Computed values

harmonic transition-state theory on r2SCAN+rVV10//rev-vdW-DF2 predicts that Mo(CH<sub>2</sub>CHCHCH<sub>2</sub>)<sub>3</sub>* → Mo(CH<sub>2</sub>CHCHCH<sub>2</sub>)<sub>2</sub>(CH<sub>2</sub>CHCCH<sub>2</sub>)* + H* on Mo(110) precovered with 9.1 CO/nm² (simulation cell of 1.75 nm² in the surface plane) (remark: the same calculation in rev-vdW-DF2 missed its lab check on clean surfaces' barriers; any barrier to entering the layer is left out; may be too fast, as any rise to the separated fragments isn't counted) has a log10(reaction probability per collision from the gas) at 300 °C, site blocking by the layer ignored of -0.7.
harmonic transition-state theory on optB88-vdW//rev-vdW-DF2 predicts that HCOOH* → HCOO* + H* on Ru(0001) precovered with 9.8 O/nm² (simulation cell of 1.02 nm² in the surface plane) (remark: the same calculation in rev-vdW-DF2 missed its lab check on clean surfaces' barriers; any barrier to entering the layer is left out) has a log10(reaction probability per collision from the gas) at 300 °C, site blocking by the layer ignored of -1.6.
harmonic transition-state theory on rev-vdW-DF2 gives the reaction Rh(C2H4)2(acac)* → Rh(CH3C(O)CHC(CH2)O)(C2H4)2* + H* on Rh(211) precovered with 7.9 O per nm² (1.78 nm² cell, acac: acetylacetonate) (remark: this method missed its lab check on clean surfaces' barriers; the surface itself rearranges; any barrier to entering the layer is left out; may be too fast, as any rise to the separated fragments isn't counted) a log10(reaction probability per collision from the gas) at 300 °C, site blocking by the layer ignored of -5.2.
harmonic transition-state theory on rev-vdW-DF2 gives the reaction Ir(MeCp)(cod)* → Ir(MeCp)* + cod* on Ir(211) precovered with 7.7 O per nm² (1.82 nm² cell, cod: 1,5-cyclooctadiene) (remark: this method missed its lab check on clean surfaces' barriers; DFT didn't follow the whole path; may be too fast, as any rise to the separated fragments isn't counted) a log10(reaction probability per collision from the gas) at 300 °C, site blocking by the layer ignored of 0.0.
harmonic transition-state theory on rev-vdW-DF2 gives the reaction SiH3N(CH3)2* → N(CH3)2* + SiH3* on Co/Si-terminated CoSi(100) precovered with 0.6 iPr-dad per nm² (1.56 nm² cell, iPr-dad: 1,4-diisopropyl-1,4-diazabutadiene) (remark: this method missed its lab check on clean surfaces' barriers; only an estimate, as no saddle converged; may be too fast, as any rise to the separated fragments isn't counted) a log10(reaction probability per collision from the gas) at 300 °C, site blocking by the layer ignored of 0.0.